Crystal & Case & Theory & Remark & log10(A / s⁻¹) for the reaction from the adsorbed state at 250 °C & log10 k_fwd (k_fwd in s⁻¹, adsorbed reactant) at 250 °C \\
\hline
amorphous HfO2 with 6.7 OH per nm² & reaction [C6H6N]* + ZrCl4 → Cl* + [C6H6N]ZrCl3 at a full inhibitor layer of aniline (bound by aniline + OH* → C6H6N* + H2O; 4.2 per nm²), less one molecule per cell,, 1.19 nm² cell, gas at 10 Pa & transition-state theory on r²SCAN+rVV10 & not checked against measurements; from a constrained structure, not a true saddle; one patch of a glass that a learned potential made; the constraint may raise the top; the products lie above the transition state; with estimated vibrations & 13.1 & -0.6 \\